Computed values

Compound	Space group	System	Theory	Remark	Calculated minimum direct energy gap [eV]
hexagonal NaO (sodium oxide)	P6₃/mmc	-	DFT-LDA	-	1.858
monoclinic Mg₃NCl₂I	Pm	-	DFT (PBEsol)	-	2.181
Y2O2Se	P-3m1	-3% uniaxial strain along [11-20], other dimensions held	WC	-	2.267
orthorhombic PbO₂ (lead oxide)	Pnnm	under 3 GPa pressure	HSE06 hybrid DFT	-	0.651
half-Heusler TiCoSb	F4̄3m	uniaxially strained by -1% along [110]	sX-LDA	-	1.853
cubic Pb₆SiO₈	F4̄3m	-	sX-LDA	-	3.048
Cs2CaS2	Ibam	on the lattice of Cs2CaSe2	HSE06 hybrid DFT	-	3.418
tetragonal InP₂O₄Br	P4/mmm	-	HSE06 hybrid DFT	doubtful	0.952